formula & system & theory & remark & filled Kohn-Sham level of H relative to the conduction band minimum (charge -1) [eV] \\
\hline
interstitial hydrogen in amorphous indium gallium zinc oxide (In:Ga:Zn = 2:2:1) & averaged over 5 sites with neighbourhood 1 In + 1 Zn & HSE & a learned potential made the glass; probably too shallow; leaves out levels buried in the valence band & -2.04 \\
interstitial hydrogen in amorphous indium gallium zinc oxide (In:Ga:Zn = 2:1:1) & mean of the values at the individual sites & HSE06 (relaxed in HSE06) & a learned potential made the glass; probably too shallow; leaves out levels buried in the valence band, so may be too shallow & -1.91 \\
H interstitial in an amorphous In-Ga mixed oxide (In:Ga = 1:1 by moles of metal) & averaged over 12 sites with neighbourhood 1 In + 1 Ga & HSE & a learned potential made the glass; probably too shallow; leaves out levels buried in the valence band & -2.15 \\
interstitial H in amorphous In-Ga-Zn oxide (In:Ga:Zn = 1:2:1) & mean over 4 sites with 1 Ga around the site & HSE & a learned potential made the glass; probably too shallow; leaves out levels buried in the valence band & -2.34 \\
interstitial hydrogen in amorphous indium gallium zinc oxide (In:Ga:Zn = 2:3:1) & mean of the values at the individual sites & DD-PBE0 & a learned potential made the glass; leaves out levels buried in the valence band, so may be too shallow & -3.17 \\
interstitial H in amorphous In-Ga oxide (In:Ga = 1:2) & mean over 6 sites with 2 In around the site & HSE & a learned potential made the glass; probably too shallow; leaves out levels buried in the valence band & -2.48 \\
interstitial H in amorphous In-Ga-Zn oxide (In:Ga:Zn = 1:4:1) & mean over 5 sites with 1 Ga around the site & HSE & a learned potential made the glass; probably too shallow; leaves out levels buried in the valence band & -2.60 \\
H interstitial in an amorphous Ga-Zn mixed oxide (Ga:Zn = 2:1 by moles of metal) & mean of the values at the individual sites & HISS & a learned potential made the glass; leaves out levels buried in the valence band, so may be too shallow & -3.55 \\
H_i in low-density a-InGaZnO$_4$ (ρ = 5.53 g/cm³) & average over 5 sites with 2 Zn around the site & HSE & a learned potential made the glass; probably too shallow; leaves out levels buried in the valence band & -1.97 \\